First-principles data

RbOH·3H2O (space group P21/c) was studied in r²SCAN+rVV10, where its volume equals 9.6 Å³/atom.